Task: estimate the r2SCAN meta-GGA result for BaTiO3 (space group C2/c).
Answer: Ba 5p electron count per atom (filled states) 6.0, barium 5p band centre (filled states only, valence band top at zero) -10.03 eV, Ti 3d electron count per atom (filled states) 2.1, titanium 3d band centre (filled states only, valence band top at zero) -2.08 eV, O 2p electron count per atom (filled states) 5.0 and oxygen 2p band centre (filled states only, valence band top at zero) -1.44 eV

Task: estimate the r2SCAN meta-GGA result for AuCr2HS4 (space group P-6m2).
Answer: Au 5d electron count per atom (filled states) 9.6, gold 5d band centre (filled states only, valence band top at zero) -2.93 eV, Cr 3d electron count per atom (filled states) 4.7, chromium 3d band centre (filled states only, valence band top at zero) -2.20 eV, H 1s electron count per atom (filled states) 0.6 and hydrogen 1s band centre (filled states only, valence band top at zero) -6.11 eV

Q: What does r²SCAN+U give for MoAlZnO₄ (space group Cmcm)?
A: The Zn 3d electron count per atom (filled states) is 9.9, the zinc 3d band centre (filled states only, valence band top at zero) is -5.84 eV, the Al 3p electron count per atom (filled states) is 0.7, the aluminum 3p band centre (filled states only, valence band top at zero) is -5.19 eV, the Mo 4d electron count per atom (filled states) is 4.1 and the molybdenum 4d band centre (filled states only, valence band top at zero) is -2.89 eV.

Q: What does r2SCAN meta-GGA give for AlCuSc₄ (space group Cm)?
A: The Sc 3d electron count per atom (filled states) is 1.8, the barycentre of the filled part of the Sc 3d band referenced to the Fermi energy is -1.20 eV, the Cu 3d electron count per atom (filled states) is 9.6, the barycentre of the filled part of the Cu 3d band referenced to the Fermi energy is -3.48 eV, the Al 3p electron count per atom (filled states) is 2.8 and the barycentre of the filled part of the Al 3p band referenced to the Fermi energy is -2.04 eV.

Q: What does r²SCAN+U give for CoPtSnO6 (space group P42nm)?
A: The Co 3d electron count per atom (filled states) is 6.8, the barycentre of the filled part of the Co 3d band referenced to the Fermi energy is -4.91 eV, the Pt 5d electron count per atom (filled states) is 7.3, the barycentre of the filled part of the Pt 5d band referenced to the Fermi energy is -4.39 eV, the Sn 5s electron count per atom (filled states) is 0.6 and the barycentre of the filled part of the Sn 5s band referenced to the Fermi energy is -6.96 eV.

Task: estimate the r2SCAN meta-GGA result for In₂Mg₄Ba (space group R3̄m).
Answer: Ba 5p electron count per atom (filled states) 6.0, barycentre of the filled part of the Ba 5p band referenced to the Fermi energy -13.92 eV, In 5s electron count per atom (filled states) 1.6, barycentre of the filled part of the In 5s band referenced to the Fermi energy -5.47 eV, In 5p electron count per atom (filled states) 3.7 and barycentre of the filled part of the In 5p band referenced to the Fermi energy -1.70 eV

Q: What does r2SCAN meta-GGA give for Pt₈V₂Nb (space group C2/m)?
A: The Nb 4d electron count per atom (filled states) is 4.1, the barycentre of the filled part of the Nb 4d band referenced to the Fermi energy is -3.54 eV, the V 3d electron count per atom (filled states) is 3.8, the barycentre of the filled part of the V 3d band referenced to the Fermi energy is -2.25 eV, the Pt 5d electron count per atom (filled states) is 8.9 and the barycentre of the filled part of the Pt 5d band referenced to the Fermi energy is -3.84 eV.

Q: What does r2SCAN meta-GGA give for SrZnGe2O6 (space group C2/c)?
A: The Zn 3d electron count per atom (filled states) is 9.9, the zinc 3d band centre (filled states only, valence band top at zero) is -3.92 eV, the Ge 4s electron count per atom (filled states) is 0.5, the germanium 4s band centre (filled states only, valence band top at zero) is -7.09 eV, the Ge 4p electron count per atom (filled states) is 1.0 and the germanium 4p band centre (filled states only, valence band top at zero) is -3.71 eV.

Q: What does r2SCAN meta-GGA give for Ni₄LaSi (space group Cmmm)?
A: The La 5d electron count per atom (filled states) is 2.5, the barycentre of the filled part of the La 5d band referenced to the Fermi energy is -3.03 eV, the La 4f electron count per atom (filled states) is 0.3, the barycentre of the filled part of the La 4f band referenced to the Fermi energy is -2.03 eV, the Ni 3d electron count per atom (filled states) is 8.9 and the barycentre of the filled part of the Ni 3d band referenced to the Fermi energy is -2.01 eV.

Q: What does r²SCAN+rVV10 give for HoSmK₂Te₄ (space group P2/m)?
A: The K 3p electron count per atom (filled states) is 6.0, the potassium 3p band centre (filled states only, valence band top at zero) is -13.78 eV, the Sm 5d electron count per atom (filled states) is 1.9, the Ho 5d electron count per atom (filled states) is 1.8, the Te 5s electron count per atom (filled states) is 1.7 and the tellurium 5s band centre (filled states only, valence band top at zero) is -10.13 eV.

Task: estimate the r2SCAN meta-GGA result for Y2Pt3GaSn4 (space group P-4m2).
Answer: Y 4d electron count per atom (filled states) 2.0, barycentre of the filled part of the Y 4d band referenced to the Fermi energy -2.48 eV, Pt 5d electron count per atom (filled states) 9.1, barycentre of the filled part of the Pt 5d band referenced to the Fermi energy -3.75 eV, Ga 4s electron count per atom (filled states) 1.1 and barycentre of the filled part of the Ga 4s band referenced to the Fermi energy -7.28 eV

Q: What does r2SCAN meta-GGA give for gadolinium orthoaluminate (space group Pm3̄m)?
A: The O 2p electron count per atom (filled states) is 5.1 and the oxygen 2p band centre (filled states only, valence band top at zero) is -2.73 eV.

Q: What does r2SCAN meta-GGA give for Ir₄RhCr₃ (space group I4/mmm)?
A: The Cr 3d electron count per atom (filled states) is 5.0, the barycentre of the filled part of the Cr 3d band referenced to the Fermi energy is -2.14 eV, the Rh 4d electron count per atom (filled states) is 8.2, the barycentre of the filled part of the Rh 4d band referenced to the Fermi energy is -3.37 eV, the Ir 5d electron count per atom (filled states) is 7.9 and the barycentre of the filled part of the Ir 5d band referenced to the Fermi energy is -3.40 eV.

Q: What does r²SCAN+rVV10 give for TaAuTe₅ (space group Cmcm)?
A: The Te 5p electron count per atom (filled states) is 4.2 and the barycentre of the filled part of the Te 5p band referenced to the Fermi energy is -3.34 eV.

Task: estimate the r²SCAN+U+rVV10 result for RhFe₂Cl₈ (space group Cm).
Answer: Fe 3d electron count per atom (filled states) 6.0, iron 3d band centre (filled states only, valence band top at zero) -5.08 eV, Rh 4d electron count per atom (filled states) 7.6, rhodium 4d band centre (filled states only, valence band top at zero) -2.63 eV, Cl 3p electron count per atom (filled states) 5.4 and chlorine 3p band centre (filled states only, valence band top at zero) -3.06 eV

Q: What does r2SCAN meta-GGA give for Ga₂ZnBa₂ (space group C2/m)?
A: The Ga 4p electron count per atom (filled states) is 3.0 and the barycentre of the filled part of the Ga 4p band referenced to the Fermi energy is -1.65 eV.